BaTi2SnO6 in P4/mmm, #123 was studied in MACE-MPA-0+D3(BJ) (machine-learned potential), where its elastic constant C44 equals 76.98 GPa, its Poisson's ratio (Hill average) equals 0.294, its longitudinal speed of sound in a polycrystal equals 7.071 km/s, its transverse speed of sound in a polycrystal equals 3.817 km/s and its elastic Debye temperature equals 546.3 K.